Calculated properties

Within r²SCAN, the (0001) LaNi2Rh3 surface (P6/mmm) (outermost layer a half-occupied layer of LaNi2, subsurface 3 Rh) is found to have a work function of 3.29 eV.
the (101) TiTaGe2Sb2 surface (P4mm) (outermost layer a half-occupied layer of Sb, subsurface Sb) was studied in r²SCAN, where its work function equals 4.64 eV.
The (0001) surface of Sc4As3Te (P63/mmc) (ending in half a plane of Te over Sc) was studied in r²SCAN, where its work function equals 4.50 eV.
Within r²SCAN, the (001) Sc3HfCo4 surface (Pmmm) (outermost layer ScCo, subsurface Sc) is found to have a work function of 4.13 eV.